cubic Ag (elemental silver) [Fm-3m], freestanding 1.19-nm-thick (111)-oriented thin film, 5 layers of atoms, upper face decorated with ordered fluorine adatoms (6.9 nm⁻²), J ∥ [1-21], T = 300 K by DFT (r2SCAN) (remark: not checked against measurements) => ballistic conductance per width G/W at -0.2 eV relative to the Fermi level 11.1 G₀/nm, ballistic conductance per width G/W at -0.1 eV relative to the Fermi level 11.0 G₀/nm, ballistic conductance per width G/W at +0.1 eV relative to the Fermi level 11.3 G₀/nm, ballistic conductance per width G/W at +0.2 eV relative to the Fermi level 11.2 G₀/nm
cubic OsSi (osmium monosilicide) [Pm-3m], freestanding 1.03-nm-thick (100)-oriented thin film, conduction along [011] at 300 K, 7 layers of atoms, each face ending in silicon by PBEsol on rescaled r2SCAN geometries (remark: not checked against measurements; functionals differ widely on its moments) => ballistic conductance per width G/W at -0.2 eV relative to the Fermi level 10.2 G₀/nm, ballistic conductance per width G/W at -0.1 eV relative to the Fermi level 10.8 G₀/nm, ballistic conductance per width G/W at +0.1 eV relative to the Fermi level 12.1 G₀/nm, ballistic conductance per width G/W at +0.2 eV relative to the Fermi level 10.6 G₀/nm
cubic Nb3Al (triniobium aluminide) [Pm-3n], freestanding 1.5-nm-thick (100)-oriented thin film, slab of 11 atomic layers with two Al/Nb-terminated surfaces, conduction at 300 K along the in-plane <100> axis of higher conductivity by DFT (r2SCAN) (remark: not checked against measurements; magnetic here, unlike the bulk, perhaps spuriously; functionals differ widely on its moments) => Sharvin conductance per unit width 7.06 G₀/nm, ballistic electrical conductance divided by cross-section area 0.366 ×10¹⁵ S/m², specific ballistic conductance (G/A) divided by its bulk value 0.379, σ/σ_bulk (same constant τ) 0.199, majority-spin fraction of the ballistic conductance 49 %
Co [P63/mmc], free-standing 2.98 nm thick (10-10) film, 28 atomic layers, both faces Co-terminated and cut 0.71 Å above the next layer, 300 K, current along [1-210] by r2SCAN on rescaled PBEsol geometries (remark: not checked against measurements; a lower magnetic state may have been missed) => ballistic conductance per width G/W at -0.2 eV relative to the Fermi level 38.6 G₀/nm, ballistic conductance per width G/W at -0.1 eV relative to the Fermi level 40.1 G₀/nm, ballistic conductance per width G/W at +0.1 eV relative to the Fermi level 42.6 G₀/nm, ballistic conductance per width G/W at +0.2 eV relative to the Fermi level 43.7 G₀/nm
hexagonal TaN (tantalum mononitride) [P-6m2], freestanding 1.3-nm-thick (0001)-oriented thin film, 9 atomic layers, Ta-terminated on both sides, ordered H adlayer of 6.7 atoms/nm² on the top surface, T = 300 K, transport along [11-20] by RPBE on rescaled r2SCAN geometries (remark: not checked against measurements; a slightly lower magnetic state may exist) => Sharvin conductance per unit width 4.96 G₀/nm, ballistic electrical conductance divided by cross-section area 0.294 ×10¹⁵ S/m², specific ballistic conductance (G/A) divided by its bulk value 7.10, σ/σ_bulk (same constant τ) 5.83
tetragonal Ta2Si (ditantalum silicide) [I4/mcm], freestanding 0.73-nm-thick (110)-oriented thin film, slab of 7 atomic planes cleaved to leave Ta 0.75 Å above the underlying Si plane on each face, conduction along [001] at 300 K by DFT (r2SCAN) (remark: not checked against measurements) => ballistic conductance per width G/W at -0.2 eV relative to the Fermi level 5.25 G₀/nm, ballistic conductance per width G/W at -0.1 eV relative to the Fermi level 5.23 G₀/nm, ballistic conductance per width G/W at +0.1 eV relative to the Fermi level 6.28 G₀/nm, ballistic conductance per width G/W at +0.2 eV relative to the Fermi level 5.80 G₀/nm
trigonal Al3Pd2 [P-3m1], freestanding 1.48-nm-thick (11-20)-oriented thin film, 7-monolayer film, J ∥ [1-100], 300 K by RPBE on rescaled r2SCAN geometries (remark: not checked against measurements) => ballistic conductance per width G/W at -0.2 eV relative to the Fermi level 9.85 G₀/nm, ballistic conductance per width G/W at -0.1 eV relative to the Fermi level 10.2 G₀/nm, ballistic conductance per width G/W at +0.1 eV relative to the Fermi level 9.49 G₀/nm, ballistic conductance per width G/W at +0.2 eV relative to the Fermi level 9.68 G₀/nm
cubic CoSi (cobalt monosilicide) [P213], freestanding 1.86-nm-thick (110)-oriented thin film, [001] transport at 300 K, slab of 36 atomic layers with two silicon-terminated surfaces, each cleaved 0.58 Å above the subsurface Co/Si layer by PBEsol on rescaled r2SCAN geometries (remark: not checked against measurements; functionals differ widely on its moments) => ballistic conductance per width G/W at -0.2 eV relative to the Fermi level 5.98 G₀/nm, ballistic conductance per width G/W at -0.1 eV relative to the Fermi level 5.04 G₀/nm, ballistic conductance per width G/W at +0.1 eV relative to the Fermi level 4.90 G₀/nm, ballistic conductance per width G/W at +0.2 eV relative to the Fermi level 4.03 G₀/nm
orthorhombic PdSi (palladium monosilicide) [Pnma], freestanding 0.86-nm-thick (010)-oriented thin film, 5-monolayer film, J ∥ [100], 300 K by PBEsol + non-self-consistent spin-orbit coupling on rescaled r2SCAN geometries (remark: not checked against measurements) => ballistic conductance per width G/W at -0.2 eV relative to the Fermi level 5.74 G₀/nm, ballistic conductance per width G/W at -0.1 eV relative to the Fermi level 5.60 G₀/nm, ballistic conductance per width G/W at +0.1 eV relative to the Fermi level 4.93 G₀/nm, ballistic conductance per width G/W at +0.2 eV relative to the Fermi level 4.18 G₀/nm
cubic AlPt [P213], freestanding 1.22-nm-thick (100)-oriented thin film, thickness: 10 atomic layers, both terminations: Al/Pt, cut 0.92 Å above the next Al/Pt layer, top-face adsorbate: H (ordered, 4.2 atoms/nm²), T: 300 K, current: in-plane <100> axis of higher conductance by DFT (r2SCAN) (remark: not checked against measurements) => Sharvin conductance per unit width 4.79 G₀/nm, ballistic electrical conductance divided by cross-section area 0.304 ×10¹⁵ S/m², specific ballistic conductance (G/A) divided by its bulk value 1.51, σ/σ_bulk (same constant τ) 1.42, ballistic conductance ratio G/G_clean (same crystallographic direction) 0.976
Al2Sc [Fd-3m], free-standing 1.96 nm thick (111) film, 17 atomic layers, both faces Al-terminated and cut 1.64 Å above the next Sc layer, 300 K, current along [1-21] by PBEsol on rescaled r2SCAN geometries (remark: not checked against measurements) => ballistic conductance per width G/W at -0.2 eV relative to the Fermi level 13.6 G₀/nm, ballistic conductance per width G/W at -0.1 eV relative to the Fermi level 12.2 G₀/nm, ballistic conductance per width G/W at +0.1 eV relative to the Fermi level 9.09 G₀/nm, ballistic conductance per width G/W at +0.2 eV relative to the Fermi level 8.66 G₀/nm
tetragonal TiAl (titanium aluminide) [P4/mmm], freestanding 2.31-nm-thick (111)-oriented thin film, hkl and uvw in the 4-atom cell basis, number of atomic layers = 10, temperature 300 K, transport direction [1-10] by PBEsol on rescaled r2SCAN geometries (remark: not checked against measurements; a lower magnetic state may have been missed; functionals differ widely on its moments) => Sharvin conductance per unit width 17.6 G₀/nm, ballistic electrical conductance divided by cross-section area 0.594 ×10¹⁵ S/m², specific ballistic conductance (G/A) divided by its bulk value 0.669, σ/σ_bulk (same constant τ) 0.470, majority-spin fraction of the ballistic conductance 47 %
trigonal Ta2N (ditantalum nitride) [P-3m1], freestanding 0.71-nm-thick (10-10)-oriented thin film, 8 atomic planes, both surfaces truncated at the Ta plane 0.89 Å above the next Ta plane, current in the [0001] direction at 300 K by DFT (r2SCAN) (remark: not checked against measurements; magnetic here, unlike the bulk, perhaps spuriously; functionals differ widely on its moments) => Sharvin conductance per unit width 6.18 G₀/nm, ballistic electrical conductance divided by cross-section area 0.674 ×10¹⁵ S/m², specific ballistic conductance (G/A) divided by its bulk value 0.730, σ/σ_bulk (same constant τ) 0.367, majority-spin fraction of the ballistic conductance 44 %
HfSi2 [Cmcm], free-standing 1.89 nm thick (110) film, 32 atomic layers, both faces Si-terminated and cut 0.38 Å above the next Si layer, 300 K, current along [1-10] by PBEsol on rescaled r2SCAN geometries (remark: not checked against measurements) => ballistic conductance per width G/W at -0.2 eV relative to the Fermi level 3.68 G₀/nm, ballistic conductance per width G/W at -0.1 eV relative to the Fermi level 4.52 G₀/nm, ballistic conductance per width G/W at +0.1 eV relative to the Fermi level 4.44 G₀/nm, ballistic conductance per width G/W at +0.2 eV relative to the Fermi level 3.98 G₀/nm
Al3Zr [I4/mmm], free-standing 0.83 nm thick (101) film, D023 structure, 17 atomic layers, both faces Al-terminated and cut 0.49 Å above the next Al layer, 300 K, current along [1-1-1] by PBEsol + non-self-consistent spin-orbit coupling on rescaled r2SCAN geometries (remark: not checked against measurements) => Sharvin conductance per unit width 3.54 G₀/nm, ballistic electrical conductance divided by cross-section area 0.332 ×10¹⁵ S/m², specific ballistic conductance (G/A) divided by its bulk value 1.05, σ/σ_bulk (same constant τ) 0.447
cubic Rh (rhodium metal) [Fm-3m], freestanding 3.08-nm-thick (111)-oriented thin film, 14 layers of atoms, upper face decorated with ordered oxygen adatoms (8 nm⁻²), J ∥ [10-1], T = 300 K by DFT (r2SCAN) (remark: not checked against measurements) => Sharvin conductance per unit width 61.2 G₀/nm, ballistic electrical conductance divided by cross-section area 1.54 ×10¹⁵ S/m², specific ballistic conductance (G/A) divided by its bulk value 0.666, σ/σ_bulk (same constant τ) 0.477
tetragonal Al3Os2 [I4/mmm], freestanding 0.71-nm-thick (001)-oriented thin film, slab of 5 atomic planes cleaved to leave Al 1.26 Å above the underlying Os plane on each face, conduction along [010] at 300 K by DFT (r2SCAN) (remark: not checked against measurements) => ballistic conductance per width G/W at -0.2 eV relative to the Fermi level 6.19 G₀/nm, ballistic conductance per width G/W at -0.1 eV relative to the Fermi level 5.22 G₀/nm, ballistic conductance per width G/W at +0.1 eV relative to the Fermi level 4.24 G₀/nm, ballistic conductance per width G/W at +0.2 eV relative to the Fermi level 4.04 G₀/nm
Os [P63/mmc], free-standing 0.65 nm thick (0001) film, 3 atomic layers, with 7.7 F atoms/nm² adsorbed in an ordered layer on the top face, 300 K, current along [1-100] by DFT (r2SCAN) (remark: not checked against measurements) => ballistic conductance per width G/W at -0.2 eV relative to the Fermi level 9.42 G₀/nm, ballistic conductance per width G/W at -0.1 eV relative to the Fermi level 9.10 G₀/nm, ballistic conductance per width G/W at +0.1 eV relative to the Fermi level 9.61 G₀/nm, ballistic conductance per width G/W at +0.2 eV relative to the Fermi level 9.81 G₀/nm
orthorhombic NiSi (nickel monosilicide) [Pnma], freestanding 1.17-nm-thick (010)-oriented thin film, 7 layers of atoms, upper face decorated with ordered chlorine adatoms (3.5 nm⁻²), J ∥ [001], T = 300 K by RPBE on rescaled r2SCAN geometries (remark: not checked against measurements) => ballistic conductance per width G/W at -0.2 eV relative to the Fermi level 5.82 G₀/nm, ballistic conductance per width G/W at -0.1 eV relative to the Fermi level 5.89 G₀/nm, ballistic conductance per width G/W at +0.1 eV relative to the Fermi level 6.08 G₀/nm, ballistic conductance per width G/W at +0.2 eV relative to the Fermi level 5.37 G₀/nm
cubic AlSc [Pm-3m], freestanding 0.95-nm-thick (110)-oriented thin film, 4-monolayer film, J ∥ [001], 300 K by PBEsol on rescaled r2SCAN geometries (remark: not checked against measurements) => Sharvin conductance per unit width 5.27 G₀/nm, ballistic electrical conductance divided by cross-section area 0.431 ×10¹⁵ S/m², specific ballistic conductance (G/A) divided by its bulk value 1.16, σ/σ_bulk (same constant τ) 0.920
tetragonal NbAs (niobium arsenide) [I41md], freestanding 2.95-nm-thick (001)-oriented thin film, asymmetric slab of 20 atomic layers, ordered N adlayer (8.3 atoms/nm²) on the Nb-terminated top surface, 300 K, transport along the higher-conductivity in-plane <100> direction by DFT (r2SCAN) (remark: not checked against measurements) => Sharvin conductance per unit width 8.15 G₀/nm, ballistic electrical conductance divided by cross-section area 0.214 ×10¹⁵ S/m², specific ballistic conductance (G/A) divided by its bulk value 4.25, σ/σ_bulk (same constant τ) 3.57
PtAl2 [Fm-3m], free-standing 0.79 nm thick (100) film, 5 atomic layers, both faces Al-terminated, 300 K, current along [001] by DFT (r2SCAN) (remark: not checked against measurements) => Sharvin conductance per unit width 8.34 G₀/nm, ballistic electrical conductance divided by cross-section area 0.821 ×10¹⁵ S/m², specific ballistic conductance (G/A) divided by its bulk value 0.892, σ/σ_bulk (same constant τ) 0.768
Al3Hf [I4/mmm], free-standing 1.41 nm thick (112) film, D022 structure, 6 atomic layers, 300 K, current along [11-1] by DFT (r2SCAN) (remark: not checked against measurements) => ballistic conductance per width G/W at -0.2 eV relative to the Fermi level 6.78 G₀/nm, ballistic conductance per width G/W at -0.1 eV relative to the Fermi level 6.32 G₀/nm, ballistic conductance per width G/W at +0.1 eV relative to the Fermi level 7.03 G₀/nm, ballistic conductance per width G/W at +0.2 eV relative to the Fermi level 6.45 G₀/nm
hexagonal Ti (titanium) [P63/mmc], freestanding 0.46-nm-thick (0001)-oriented thin film, 2-monolayer film, J ∥ [11-20], 300 K by DFT (r2SCAN) (remark: not checked against measurements; magnetic here, unlike the bulk, perhaps spuriously) => Sharvin conductance per unit width 2.52 G₀/nm, ballistic electrical conductance divided by cross-section area 0.421 ×10¹⁵ S/m², specific ballistic conductance (G/A) divided by its bulk value 0.689, σ/σ_bulk (same constant τ) 0.651, fraction of the ballistic conductance carried by the more conductive spin channel 50 %